DFT results

Q: What does r2SCAN+rVV10 give for CuGa2AsTe2 (I-4m2)?
A: The shear modulus is 33 GPa and the Young's modulus is 84 GPa.

Task: estimate the r²SCAN result for PmIrSi2 (Cmcm, No. 63).
Answer: bulk modulus 137 GPa

Q: What does r²SCAN give for Y7Sc24MoO48 (R-3, No. 148)?
A: The volume is 13 Å³ per atom.

Q: What does the study of a defect (r2SCAN, against HSE06's band edges) give for a Cu_Ge center in ZnBeGe2N4 (I-4, No. 82)?
A: The defect's formation energy in mid-gap, under the growth that favours it is 4.42 eV and the defect's formation energy in mid-gap on its cheapest site, under the growth that favours it is 4.42 eV.

Q: What does HSE06 give for Pb4GeTeS4 (R-3m, No. 166)?
A: The calculated least direct gap is 0.57 eV and the calculated band gap with spin-orbit coupling is 0.21 eV.

Task: estimate the r2SCAN+rVV10 result for Ba4Ge2Te5Se3 (P1, No. 1).
Answer: density 5.32 g/cm³, energy above competing phases 14 meV/atom and cohesive energy 4.07 eV/atom

Q: What does HSE06 give for NaAlTe2 (I4/mcm)?
A: The calculated least direct gap is 2.07 eV, the calculated band gap with spin-orbit coupling is 1.97 eV, the density is 4.34 g/cm³ and the energy above competing phases is 14 meV/atom.

Task: estimate the r²SCAN result for C11b niobium disilicide (I4/mmm, No. 139).
Answer: density 5.63 g/cm³, energy above competing phases 116 meV/atom, cohesive energy 5.68 eV/atom and states at Fermi level 0.28 per eV per atom
In experiments on NbSi2 (CrSi2 type, P6222), the density is 5.65 g/cm³ (from lattice parameters).

Task: estimate the r2SCAN, against HSE06's band edges result for a Ru_Nb center in lithium triniobate (P2_1/c, No. 14).
Answer: defect's donor level, below the conduction-band bottom 3.07 eV, defect's acceptor level, above the valence-band top 2.81 eV, defect's deepest level, from the nearer band edge 1.82 eV, peak of the defect's emission 2.19 eV and defect's classical barrier to capture 1.94 eV

Task: estimate the r²SCAN result for Y5Rh2Te2 (Cmce, No. 64).
Answer: density 6.39 g/cm³, energy above competing phases 18 meV/atom, cohesive energy 5.12 eV/atom and states at Fermi level 0.48 per eV per atom

Task: estimate the r²SCAN result for the (210) surface of Hf2Be2Tl (P4/mbm, No. 127).
Answer: surface energy 2.1 J/m²

Q: What does r²SCAN give for Pr2NiIr3 (R-3m, No. 166)?
A: The volume is 18 Å³ per atom.

Task: estimate the RPBE result for the (010) surface of Pd6S (P2_1/c, No. 14) (slab: large).
Answer: adsorption energy of O by RPBE 1.47 eV, adsorption energy of OOH by RPBE 4.20 eV and adsorption energy of O less that of OOH by RPBE -2.73 eV

Q: What does the study of a defect (r2SCAN, against HSE06's band edges) give for an As_O center in cuprite red copper oxide?
A: The defect's formation energy in mid-gap, under the growth that favours it is 2.36 eV.

Task: estimate the r2SCAN+rVV10 result for Sc3NiSi3 (C2/m, No. 12) (face: (0 0 1)).
Answer: surface energy of the lowest termination of (001) 1.60 J/m² and work function of the lowest termination of (001) 3.70 eV

Q: What does r²SCAN give for Pd7SnSb2 (I4/mmm, No. 139)?
A: The volume is 18 Å³ per atom.